DFT results

With ωB97M-V/C-PCM//B3LYP-D4, we obtain for the aqueous cleavage of the Si-Si bond of SiF3-Si(SiH3)(GeH3)2 (a cluster model of SiGe) by HF2⁻ (3 further explicit waters, etchant at 1 mol/L, associative path) (remark: this method missed its lab check; a lower path may exist) a Gibbs energy of activation at 25 °C taken as the largest increase from the reactants or any preceding minimum of 40.9 kJ/mol and a common logarithm of the transition-state theory (TST) rate per bond per second in 1 molar etchant at 25 °C of 5.6. With r2SCAN-D4/SMD//B3LYP-D4, we obtain for Si–Si bond cleavage in the silicon cluster model SiH2(OH)-SiH3 by HF and H3O⁺ in aqueous solution (3 further explicit waters, etchant at 1 mol/L, its parts already together, associative path) (remark: this method missed its lab check) a Gibbs energy of activation at 25 °C taken as the largest increase from the reactants or any preceding minimum of 102.4 kJ/mol and a lg(k/s⁻¹) per bond from Eyring theory at 25 °C and c(preassociated etchant) = 1 mol/L of -5.1. Calculations on aqueous-phase Si–N bond cleavage by H2O in the silicon nitride model cluster Si(NH2)2(OH)-NHSiH3 (6 further explicit waters, in pure water, associative path) with LC-ωPBE-D3(BJ)/SMD//B3LYP-D4 (remark: this method missed its lab check; ωB97M-V's Si-N barriers are far below those from measured etch rates) yield a Gibbs energy of activation at 25 °C taken as the largest increase from the reactants or any preceding minimum of 45.6 kJ/mol and a log₁₀(k_TST/s⁻¹) per bond (pure H₂O, 25 °C) of 4.8. With PBE0-D3(BJ)/SMD//B3LYP-D4, we obtain for Si–Sb bond breaking in the Sb-doped Si model cluster SiF3–SbH2 by OH⁻ in water (3 further explicit waters, etchant at 1 mol/L, associative path) (remark: this method missed its lab check) a Gibbs energy of activation at 25 °C taken as the largest increase from the reactants or any preceding minimum of 36.3 kJ/mol and a common logarithm of the transition-state theory (TST) rate per bond per second in 1 molar etchant at 25 °C of 6.4. Calculations on the aqueous oxidation of the Si-Ge bond of Si(GeH3)(OH)2-GeH3 (a cluster model of SiGe) by H2O2 (6 further explicit waters, etchant at 1 mol/L, multistep oxidation) with LC-ωPBE-D3(BJ)/SMD//B3LYP-D4 (remark: this method missed its lab check; ωB97M-V's barriers for Ge and SiGe are far above those from measured etch rates) yield a Gibbs energy of activation at 25 °C taken as the largest increase from the reactants or any preceding minimum of 101.4 kJ/mol and a common logarithm of the transition-state theory (TST) rate per bond per second in 1 molar etchant at 25 °C of -5.0. With ωB97M-V/SMD//B3LYP-D4, we obtain for the aqueous cleavage of the Si-N bond of Si(OH)3-NHSiH3 (a cluster model of silicon nitride) by F⁻ (4 further explicit waters, etchant at 1 mol/L, associative path) (remark: this method missed its lab check; ωB97M-V's Si-N barriers are far below those from measured etch rates) a Gibbs energy of activation at 25 °C taken as the largest increase from the reactants or any preceding minimum of 58.8 kJ/mol, a common logarithm of the transition-state theory (TST) rate per bond per second in 1 molar etchant at 25 °C of 2.5 and a log k_2 (Eyring, per bond, k_2 in M⁻¹ s⁻¹, 25 °C, infinite dilution) of 2.5. Calculations on the reaction of the HF2⁻ anion with Si(GeH3)(OH)2–GeH3 (model compound for SiGe) that cleaves the Si–Ge linkage in water (6 further explicit waters, etchant at 1 mol/L, associative path) with LC-ωPBE-D3(BJ)/SMD//B3LYP-D4 (remark: this method missed its lab check; ωB97M-V's barriers for Ge and SiGe are far above those from measured etch rates) yield a Gibbs energy of activation at 25 °C taken as the largest increase from the reactants or any preceding minimum of 57.1 kJ/mol and a common logarithm of the transition-state theory (TST) rate per bond per second in 1 molar etchant at 25 °C of 2.8. Calculations on the aqueous cleavage of the Si-N bond of Si(OH)3-NHSiH3 (a cluster model of silicon nitride) by acid hydrolysis with H3O⁺ (6 further explicit waters, etchant at 1 mol/L, associative path) with PBE0-D3(BJ)/SMD//B3LYP-D4 (remark: this method missed its lab check; ωB97M-V's Si-N barriers are far below those from measured etch rates) yield a Gibbs energy of activation at 25 °C taken as the largest increase from the reactants or any preceding minimum of 40.8 kJ/mol and a common logarithm of the transition-state theory (TST) rate per bond per second in 1 molar etchant at 25 °C of 5.6. Calculations on the NH3-assisted Si(NH2)2F-N(SiH3)2 + H2O reaction (aqueous Si–N cleavage, silicon nitride cluster model) (3 further explicit waters, etchant at 1 mol/L, an alternative to the lowest path found, associative path) with r2SCAN-D4/SMD//B3LYP-D4 (remark: this method missed its lab check; ωB97M-V's Si-N barriers are far below those from measured etch rates) yield a Gibbs energy of activation at 25 °C taken as the largest increase from the reactants or any preceding minimum of 64.1 kJ/mol. Calculations on the aqueous oxidation of the Si-B bond of SiH2(OH)-BH3⁻ (a cluster model of boron-doped silicon) by H2O2 with NH3 (3 further explicit waters, etchant at 1 mol/L, its parts already together, an alternative to the lowest path found, multistep oxidation) with ωB97M-V/SMD//B3LYP-D4 (remark: this method missed its lab check) yield a Gibbs energy of activation at 25 °C taken as the largest increase from the reactants or any preceding minimum of 111.6 kJ/mol. With LC-ωPBE-D3(BJ)/SMD//B3LYP-D4, we obtain for the aqueous oxidation of the Si-Si bond of SiH(SiH3)(OH)-SiH3 (a cluster model of silicon) by H2O2 with HF (3 further explicit waters, etchant at 1 mol/L, its parts already together, an alternative to the lowest path found, multistep oxidation) (remark: this method missed its lab check) a Gibbs energy of activation at 25 °C taken as the largest increase from the reactants or any preceding minimum of 128.8 kJ/mol. Calculations on Si-O bond breaking by H2O in the water-solvated Si(OH)2F-OSiH3 cluster model of SiO2 (2 further explicit waters, in pure water, associative path) with LC-ωPBE-D3(BJ)/SMD//B3LYP-D4 (remark: this method missed its lab check) yield a Gibbs energy of activation at 25 °C taken as the largest increase from the reactants or any preceding minimum of 61.3 kJ/mol and a log₁₀(k_TST/s⁻¹) per bond (pure H₂O, 25 °C) of 2.1. Calculations on Si-Si bond cleavage in SiH2(SiH3)-SiH3 (a cluster model of silicon) by HF2⁻ in aqueous solution (6 further explicit waters, etchant at 1 mol/L, an alternative to the lowest path found, direct path with no adduct) with r2SCAN-D4/SMD//B3LYP-D4 (remark: this method missed its lab check; rough, as a constrained structure stands in for a saddle) yield a Gibbs energy of activation at 25 °C taken as the largest increase from the reactants or any preceding minimum of 119.6 kJ/mol. With ωB97M-V/C-PCM//B3LYP-D4, we obtain for the H2O2/NH3(aq) oxidation of the Si-H bond of SiH-H at the edge of an H-passivated 10-Si-atom cage cut from bulk silicon, mimicking (100) silicon (3 further explicit waters, etchant at 1 mol/L, its parts already together, multistep oxidation) (remark: this method missed its lab check; probably too high, as this functional overestimates saddles with a long O-O bond) a Gibbs energy of activation at 25 °C taken as the largest increase from the reactants or any preceding minimum of 115.6 kJ/mol and a lg(k/s⁻¹) per bond from Eyring theory at 25 °C and c(preassociated etchant) = 1 mol/L of -7.5. With ωB97M-V/SMD//B3LYP-D4, we obtain for the aqueous cleavage of the Si-Si bond of Si(SiH3)(OH)2-SiH3 (a cluster model of silicon) by water (1 further explicit water, in pure water, an alternative to the lowest path found, direct path with no adduct) (remark: this method missed its lab check) a Gibbs energy of activation at 25 °C taken as the largest increase from the reactants or any preceding minimum of 115.2 kJ/mol. Calculations on Si–N bond cleavage in Si(NH2)3-N(SiH3)2 (a silicon nitride cluster model) by HF2⁻ with NH4⁺ in aqueous solution (3 further explicit waters, etchant at 1 mol/L, its parts already together, associative path) with ωB97M-V/C-PCM//B3LYP-D4 (remark: this method missed its lab check; probably overstates the barrier, as another protonated group would leave first; a lower path may exist; ωB97M-V's Si-N barriers are far below those from measured etch rates) yield an effective activation Gibbs energy at 25 °C (maximum rise above the lowest preceding minimum, reactants and off-path minima included) of 93.7 kJ/mol and a lg(k/s⁻¹) per bond from Eyring theory at 25 °C and c(preassociated etchant) = 1 mol/L of -3.6.